We ran rev-vdW-DF2 on P adatom overlayer on Ir(111) (supercell area of 1.03 nm²) and found that its E_form per adsorbate (mean, 1.0 nm⁻², reference states PH3(g), H2(g)) is -2.37 eV, its E_form per adsorbate (mean, 3.9 nm⁻², reference states PH3(g), H2(g)) is -2.30 eV, its E_form per adsorbate (mean, 5.8 nm⁻², reference states PH3(g), H2(g)) is -2.15 eV, its E_form per adsorbate (mean, 7.8 nm⁻², reference states PH3(g), H2(g)) is -1.97 eV, its E_form per adsorbate (mean, 9.7 nm⁻², reference states PH3(g), H2(g)) is -1.72 eV and its E_form per adsorbate (mean, 11.6 nm⁻², reference states PH3(g), H2(g)) is -1.43 eV.
We ran HISS on near-interface H interstitial in SiO2/Si(110) (bonded to 2 Si (charge +1) or 1 Si (charge -1), 0.1 Å into Si from interface 2) (remark: one site in one model; its depth differs with its charge; the same calculation in HSE06 missed its lab check) and found that its effective electron correlation energy, U_eff, of the defect in charge state 0 is -0.34 eV.
When tricarbonyl(trimethylenemethane)ruthenium adsorbed on a full inhibitor layer of acetic acid (bound by AcOH + OH* → C2H3O2* + H2O; 3.4 per nm²), less one molecule per cell, on a-SiO2 (4.1 OH/nm²) (surface cell area 1.45 nm²) is calculated with r2SCAN+rVV10 (remark: not checked against measurements; one patch of a glass that a learned potential made; the slab has a lower form), the energy change on adsorption of the intact molecule (negative if bound) is -0.65 eV.
We ran RPBE ΔSCF on r2SCAN+rVV10 geometries on a surface Ti atom (bonded to 6 Si, and to O and C of the adsorbate; level with the adsorbate-free surface's top heavy atom) beside reacted CoCp(CO)2 (split into C5H5Co (on Si and Ti), CO (on Ti) and CO (on Si and Ti)) on bare C54-TiSi2(001) (coverage 0.64 per nm²) (remark: its lab check passed, but had no case like this; the thin slab distorts; the surface is metastable, as it has a lower form; its calibration, in a metal, may not carry over; other products may be lower) and found that its Ti 2p3/2 core-level binding energy relative to EF (calibrated against one experimental peak) is 454.00 eV.
When gaseous InMe2(NCO) (name: (isocyanato)dimethylindium) is calculated with PBE0-D3(BJ)//ωB97X-D3(BJ) (remark: not checked against measurements), the VIE is 9.35 eV, the adiabatic ionization energy is 8.84 eV, the AEA is 0.96 eV and the anion vertical detachment energy is 1.88 eV.
When polar orthorhombic (Pca2_1) Hf0.5Zr0.5O2, Gd on 12.5% of cation sites, Ce on 6.25% of cation sites, compensating O vacancies on 3.12% of O sites (fully relaxed (zero stress), one Hf13Zr13Gd4Ce2O62 SQS realization, single ferroelectric domain, Voigt axes 1 ∥ long lattice vector and 3 ∥ P counted from fluorite) is calculated with r2SCAN+rVV10 (remark: the polar phase is strongly distorted; a more distorted form of the stress-free polar phase is lower; functionals disagree widely), the clamped-ion piezoelectric stress constant e33 is 0.40 C/m2 and the e33^int is -1.60 C/m2.
When a free-standing wurtzite (P6_3mc) ZnO(11-20) slab with 10 cation layers (29 Å² surface cell, 2 H2O added to each of the top and bottom faces) is calculated with one-shot HSE06 on r2SCAN+rVV10 orbitals and geometries (remark: the same calculation in r2SCAN+rVV10 missed its lab check), the γ_surf (mean of both faces, relative to the crystal and free H2O at 0 K) is -0.18 J/m^2 and the mean H2O uptake energy per molecule, relative to the adsorbate-free film (negative if downhill) is -1.111 eV.
When an Al(Hf)-Si(Hf) pair in monoclinic hafnium oxide (charge -1, C1 symmetry, local vibrational mode: the 3rd highest of 3) is calculated with r²SCAN (remark: its lab check passed, but had no case like this; may lie within the host's longitudinal optical band), the ²⁸Si→³⁰Si isotope shift of the harmonic frequency for the defect's Si atom is -7.8 cm-1.
We ran ωB97M-V/SMD//B3LYP-D4 on the second intermediate in the aqueous cleavage of the Si-O bond of Si(CH3)2(OH)-OSiH3 (a cluster model of a low-k organosilicate) by HF (3 further explicit waters, etchant at 1 mol/L, associative path; at this point: adduct) and found that its Wiberg index of the scissile Si–O bond to the leaving group is 0.41, its net atomic charge of the silicon centre from intrinsic atomic orbitals is 1.71 e, its IAO charge q(O) of the leaving atom is -0.98 e and its Wiberg bond order of the new Si–F bond is 0.45.
We ran GGA-PBEsol on the Σ5 (310)[001] symmetric tilt grain boundary in CsCl-type NiAl containing interstitial C (0.78 nm² per solute atom) (remark: not checked against measurements) and found that its effect of solute on work of separation, per solute atom, Rice-Wang (positive = cohesion-enhancing, negative = embrittling), ground-state solute site on either fracture surface is -0.41 eV.
We ran ωB97M-V/SMD//B3LYP-D4 on the second intermediate in the aqueous cleavage of the Si-N bond of Si(NH2)2F-NHSiH3 (a cluster model of silicon nitride) by HF2⁻ with NH4⁺ (3 further explicit waters, etchant at 1 mol/L, its parts already together, associative path; at this point: adduct) and found that its Wiberg index of the scissile Si–N bond to the leaving group is 0.85, its net atomic charge of the silicon centre from intrinsic atomic orbitals is 1.90 e and its IAO charge q(N) of the leaving atom is -1.17 e.
When one Bi atom on free-standing monolayer 1H-TaS2 with two S vacancies, one in each face and as close as they can be is calculated with r2SCAN+rVV10 on rev-vdW-DF2 geometries (remark: not checked against measurements; noisy, as this method makes the sheet falsely magnetic), the energy barrier for passing through the monolayer from the landing site is 1.84 eV.
When the initial uptake of HfCl4 after the inhibitor 1,2,4-triazole (100 Pa; a layer with a one-molecule gap in each cell wherever it stays) on pair of bare Cu(111) and, as its reference, amorphous SiO2 with 4.1 OH/nm² (precursor pressure at the surface 10 Pa) is calculated with transition-state theory on r2SCAN+rVV10 (no better than guessing on published processes) (remark: this method missed its lab check on sticking probabilities; first steps on ideal surfaces, not a film's selectivity; one patch of a glass that a learned potential made; the limits are for a further step that takes 1 s or no time; the slab has a lower form; this approach missed its lab check on selectivity; uptake on Cu(111) may be too high), the lower bound on the orders of magnitude by which uptake is faster on Cu(111) than on SiO2 at 350 °C is -2.6 and the orders of magnitude by which uptake on Cu(111) is faster than on SiO2 at 350 °C, upper limit is 0.0.
When tetragonal HfAg (P4/nmm, #129) (relaxed using the r2SCAN functional) is calculated with r2SCAN with spin–orbit coupling, the average carrier speed at the Fermi level is 5.36 ×10⁵ m/s.
We ran scalar-relativistic r2SCAN on a two-atom system of uncharged Ti and Zr in free space (best candidate found for the electronic ground state) and found that its E(next) − E(lowest) for the electron configurations found at R = 0.25 Å is 0.53 eV, its E(next) − E(lowest) for the electron configurations found at R = 0.3 Å is 0.02 eV, its E(next) − E(lowest) for the electron configurations found at R = 0.35 Å is 0.36 eV, its E(next) − E(lowest) for the electron configurations found at R = 0.4 Å is 0.70 eV, its E(next) − E(lowest) for the electron configurations found at R = 0.45 Å is 0.36 eV and its E(next) − E(lowest) for the electron configurations found at R = 1 Å is 0.16 eV.
When AlH2(ads) → AlH(ads) + H(ads) on RhAl(110) with mixed Al/Rh termination is calculated with harmonic transition-state theory on RPBE//rev-vdW-DF2, the log10 of the forward rate coefficient in s⁻¹ at 200 °C is 13.0, the log10 of the forward rate coefficient in s⁻¹ at 300 °C is 13.0, the log10 of the forward rate coefficient in s⁻¹ at 400 °C is 13.1 and the log10 of the backward rate constant in site⁻¹ s⁻¹ at 300 °C and unit coverages is 12.7.
We ran RPBE//r2SCAN+rVV10 on the removal of one surface atom as NH3(g) on initially bare AlN(10-10) surface at HCl coverage of 4.3 nm⁻² (0.93 nm² supercell) (remark: not checked against measurements; an upper bound) and found that its energy of removal at the most favourable site found, using surface ligands where any are needed is 5.13 eV.
We ran GGA-PBEsol on t-phase Hf0.5Zr0.5O2 (P42/nmc) with 18.8% Dy (cation-site basis) and 4.69% compensating O vacancies (O-site basis) (fully relaxed, single Hf13Zr13Dy6O61 SQS) (remark: the same calculation in r2SCAN+rVV10 missed its lab check; the polar phase is strongly distorted; a more distorted form of the stress-free polar phase is lower; the tetragonal cell is distorted, and is tetragonal only on average; nearer to cubic than to tetragonal) and found that its energy above the polar orthorhombic phase (Pca2_1) is -69.2 meV per formula unit.
When a Cl atom (in Cl3Hf; bonded to Hf, and to Ti of the surface; one of 3 alike) of the adsorbed product of the step HfCl4 → HfCl3* + Cl* on bare TiN(100) surface (at a coverage of 0.86/nm²) is calculated with r2SCAN ΔSCF on r2SCAN+rVV10 geometries (remark: not checked against measurements; the program warned about the relaxation's electronic state; the product may have lower forms), the Cl 2p3/2 CLS vs. Hf-bonded Cl in gas-phase HfCl4 (WF of the adsorbate-free surface added) is -3.54 eV, the initial-state contribution to the Cl 2p3/2 core-level shift relative to Cl bonded to Hf in gas-phase HfCl4, with the work function of the adsorbate-free surface added is -1.06 eV and the Cl 2p3/2 core-level shift minus its initial-state part, both relative to Cl bonded to Hf in gas-phase HfCl4 and with the adsorbate-free surface work function added is -2.48 eV.
We ran r2SCAN on r2SCAN+rVV10 geometries on a substrate-free ultrathin film of anatase-type TiO2 (parent space group I41/amd, (110) orientation, 13 cation layers) (clean slab) (remark: not checked against measurements) and found that its γ_surf (mean of both faces) is 1.34 J/m^2 and its absolute vacuum-level difference between the two surfaces is 0.01 eV.
When an In(Ti) center in tetragonal lead titanate (P4mm, #99) is calculated with r²SCAN, the Bader charge of the In atom in charge state -1 is 1.96 e.
When the gas-phase dissociative electron attachment e⁻ + Fe(CO)3(SMe2) → Fe(CO)2(SMe2)⁻ + CO is calculated with B2GP-PLYP-D3(BJ)//ωB97X-D3(BJ) (remark: not checked against measurements; a ground state's spin is unsure; spin-contaminated), the thermodynamic threshold energy at 0 K is 1.31 eV.
When Y-doped antipolar orthorhombic Pbca Hf0.5Zr0.5O2 with 6.25% Y on the cation sites and 1.56% charge-compensating O vacancies on the O sites (polar-phase (111) in-plane lattice, ε∥ = -2%, this phase in its lowest-energy epitaxial orientation, single quasirandom Hf15Zr15Y2O63 supercell) is calculated with r2SCAN+rVV10 (remark: not checked against measurements), the energy above the polar Pca2_1 film is -13.4 meV per formula unit.
We ran rev-vdW-DF2 on the reaction Co(acac)* → Co* + acac* on Si-terminated CoSi2(111) (acac: acetylacetonate) (remark: this method missed its lab check; the barrier may be too low, as DFT didn't follow the whole path) and found that its barrier height from the adsorbed reactant to the transition state is 0.62 eV.
We ran r2SCAN with semicore states on an O atom (bonded to 3 In and 1 Zn at 2.04 to 2.24 Å) in low-density a-InGaZnO4 model with ρ = 5.24 g·cm⁻³ (defect-free quenched configuration #6) (remark: such values missed their lab check; a learned potential made the glass) and found that its NQCC C_Q for ¹⁷O is 2.02 MHz.
When the aqueous cleavage of the Si-Si bond of SiH2-SiH2 in the ring SiH2(SiH2)3 (a cluster model of amorphous silicon) by F⁻ (explicit solvation by 3 further H2O, 1 mol dm⁻³ etchant, associative mechanism as an alternative to the lowest route found) is calculated with PBE0-D3(BJ)/SMD//B3LYP-D4 (remark: this method missed its lab check), the activation free energy at 25 °C (largest rise from the reactants or any earlier minimum) is 59.6 kJ mol⁻¹.
When the gas-phase dissociative electron attachment e⁻ + GeH3(OtBu) → GeH2(OtBu) + H⁻ is calculated with r2SCAN-D4//ωB97X-D3(BJ) (remark: not checked against measurements), the thermodynamic threshold energy at 0 K is 2.67 eV.
When the reaction Zr(NH2)3* + F* → Zr vacancy + ZrF(NH2)3(g) at a top Zr atom (originally bonded to 6 F) on beta-ZrF4 (100) (1.54 nm² supercell) is calculated with r2SCAN+rVV10 (remark: not checked against measurements; a state may be metastable), the etch product desorption energy is 4.47 eV.
We ran B2GP-PLYP-D3(BJ)//ωB97X-D3(BJ) on gaseous GaEtCl2 (name: dichloro(ethyl)gallium) and found that its VIE is 10.58 eV.
When the band of the scissor of SiH2 bonded to C and Cl (one mode per cell) at the reacting site after the step SiH2Cl2(g) → SiH2Cl* + Cl* (at the two atoms of one dimer (bare Si and bare C)) on Si(001)-2×1 with adsorbed H on all spectator sites (2.4 nm² surface cell) is calculated with GGA-PBEsol (remark: not checked against measurements; the product may have lower forms; rough, from few k-points), the per-cell infrared absorption intensity summed over x and y in the surface plane is 150 km/mol.
When Mg-doped antipolar orthorhombic Pbca ZrO2 with 9.38% Mg on the cation sites and 4.69% charge-compensating O vacancies on the O sites (fully relaxed, single Zr29Mg3O61 SQS) is calculated with r²SCAN (remark: not checked against measurements; a more distorted form of the stress-free polar phase is lower), the energy above the polar orthorhombic phase (Pca2_1) is -13.9 meV per formula unit.
When SiH3SiH2SiH2 adsorbed on Si-terminated IrSi(011) (axes b < a < c) is calculated with rev-vdW-DF2 (remark: an adsorbate has partly split; some starts fell apart, so it may be short-lived), the net Bader charge of the adsorbate is 0.69 e, the work-function difference between the surface with and without the adsorbate, one adsorbate per 1.57 nm² is -0.22 eV and the harmonic ν_max of the adsorbate is 2127 cm-1.